Simulation summary

PdRb2F3Br (space group Amm2, orthorhombic) | SevenNet-0 (machine-learned potential) | min. optical phonon freq. at Γ (imag. as negative): 38.73 cm-1